{"formula": "Cu6GeWSe8", "sg": "P63mc", "xc": "r2SCAN", "mean Bader atomic volume of copper [Å³]": 14.7, "mean Bader atomic volume of germanium [Å³]": 16.3, "mean Bader atomic volume of tungsten [Å³]": 15.3, "mean Bader atomic volume of selenium [Å³]": 28.4}